First-principles data

ordered Cd0.2Hg0.4Zn0.4Te (100) (space group I-4m2), 4.5 Å thick; r²SCAN; electron affinity 3.5 eV
InAsS3, sheet; DFT-LDA; electron affinity 4.9 eV
PdBaS2 (110) (space group Cmcm), 5.7 Å thick; HSEsol; electron affinity 2.5 eV
Zr3S5Te (space group P31m), nanosheet, 3-layer-thick film; r²SCAN+D3(BJ) (remark: doubtful); electron affinity 5.2 eV
YH2Cl (space group P6/mmm), (11-20) surface, 15.2 Å film; GGA-PBEsol; electron affinity 3.8 eV
RaAs2O6 (10-11) (space group P-31m), 13.9 Å thick; HISS; electron affinity 2.5 eV
ordered K0.2Na0.8I (100) (space group I4/mmm), 9.3 Å thick; r²SCAN; electron affinity 1.8 eV
ordered In0.25Ga0.75Se0.75S0.25 (space group Pm), nanosheet, 2-layer-thick film; rev-vdW-DF2 (remark: doubtful); electron affinity 4.6 eV
HfZrVS6 (space group Cm), sheet, 1 layer; r²SCAN+D3(BJ); electron affinity 6.1 eV
ordered MoS0.5SeTe0.5 (space group Cm), nanosheet, 1L; HISS (remark: doubtful); electron affinity 3.5 eV
Pd2MnO6 (space group P-31m), nanosheet, 2-layer-thick film; r²SCAN+rVV10; electron affinity 6.5 eV
BaIrSbO6 (space group P312), (11-20) surface, 10.6 Å film; r²SCAN; electron affinity 5.1 eV